Ba7Fe16MgN32Sr16 (Pm) by DFT-HSE06 → computed band gap 1.6 eV
Hf3O12Sc4 (R3) by DFT-HSE06 → computed band gap 6.0 eV
KOTe2Ti2 (P4/mmm) by r2SCAN+rVV10 → shear modulus μ 30 GPa, Young modulus 75 GPa
HfN3Ta (R3c) by DFT-r2SCAN → ΔHf -1.5 eV per atom
PdRaSi (P213), (110) slab by DFT-r2SCAN → surface energy σ 0.8 J/m2
AcRaS2 (R-3m) by DFT-r2SCAN → bulk modulus B 57 GPa
L21 AlCo2Fe, (331) slab by DFT-r2SCAN → surface energy σ 2.8 J/m2
MgZnBe2Te4 (Pc), face: (0 1 0) by a search for surface states (r2SCAN+rVV10) (remark: may differ on a face or cut of like energy) → computed portion of the bandgap spanned by surface states 0.09 eV, computed extent of occupied surface states into the band gap 0.00 eV, computed energy depth to which empty surface states extend into the bandgap 0.09 eV
LiB32P32 (P-43m) by r2SCAN+rVV10 → ΔHf -0.5 eV per atom
AgLi5O4 (C2/m) by DFT-r2SCAN → V/N 10 Å³ per atom
Bi2Li4O10W (Pc) by r2SCAN+U → ΔHf -1.8 eV per atom
AlGaMo (Amm2) by r2SCAN+rVV10 → density ρ 7.16 g/cm³, energy relative to competing phases 9 meV/atom, cohesion energy 4.53 eV per atom, total DOS at the Fermi energy 0.22 per eV per atom
CaHg2O2 (Cmc21) by DFT-r2SCAN → V/N 19 Å³ per atom
As4GaGe3 (P4332) by DFT-HSE06 → computed smallest direct gap 1.45 eV
C6Nb9Sb2 (Cm) by DFT-r2SCAN → bulk modulus B 185 GPa
Hf16O31Te (P1) by DFT-r2SCAN → net spin moment 0.0 μB per atom